Computed values

a-InGaZnO₄ model prepared by cooling at 3 K/ps, O atom (bonded to 1 In, 1 Ga and 2 Zn; 3.73 Å from the defect) at interstitial H (charge -1; as a hydroxyl; nearest metals Zn at 2.3 Å, Zn at 2.5 Å, In at 2.6 Å, In at 2.6 Å and Ga at 3.0 Å) / HSE06 on r2SCAN geometries (remark: such values missed their lab check; a learned potential made the glass; it may ionize in a larger cell; metals trap two of the electrons, and in HSE06 such forms are almost never as stable as charge +1) / ¹⁷O QCC (C_Q): -3.81 MHz
non-crystalline In–Ga–Zn oxide with [In]:[Ga]:[Zn] = 1:1:2, O atom (bonded to 1 In, 1 Ga and 2 Zn; 2.29 Å from the defect) at interstitial H (charge -1; as H on metal; nearest metals Ga at 1.6 Å, Zn at 2.1 Å, Ga at 2.6 Å, Zn at 2.7 Å and Ga at 3.1 Å) / r²SCAN (remark: such values missed their lab check; a learned potential made the glass; usually not the lowest form at this charge) / ¹⁷O QCC (C_Q): 1.82 MHz / asymmetry parameter of the nuclear quadrupole interaction: 0.83
non-crystalline In–Ga–Zn oxide with [In]:[Ga]:[Zn] = 4:1:1, O atom (bonded to 1 In and 2 Ga at 1.87 to 2.05 Å), pristine, quenched model 3 / r2SCAN with semicore states (remark: such values missed their lab check; a learned potential made the glass) / ¹⁷O QCC (C_Q): 4.69 MHz
amorphous In-Zn oxide (In:Zn = 1:3), O atom (bonded to 1 In and 3 Zn; 2.74 Å from the defect) at an O vacancy holding two H (charge 0; as two H on metals; the missing O was bonded to 1 In and 3 Zn; nearest metals Zn at 1.9 Å, Zn at 2.1 Å, Zn at 2.2 Å, In at 2.3 Å and Zn at 3.0 Å) / r²SCAN (remark: such values missed their lab check; a learned potential made the glass) / ¹⁷O QCC (C_Q): -2.03 MHz / asymmetry parameter of the nuclear quadrupole interaction: 0.79
non-crystalline In–Ga–Zn oxide with [In]:[Ga]:[Zn] = 1:3:6, O atom (bonded to 2 Ga and 1 Zn; 2.91 Å from the defect) at interstitial H (charge +1; as a hydroxyl; nearest metals Zn at 2.5 Å, Zn at 2.5 Å, In at 2.7 Å, Ga at 2.9 Å and Zn at 3.0 Å) / r²SCAN (remark: such values missed their lab check; a learned potential made the glass; the structure isn't a minimum in HSE06) / ¹⁷O QCC (C_Q): -4.70 MHz / asymmetry parameter of the nuclear quadrupole interaction: 0.81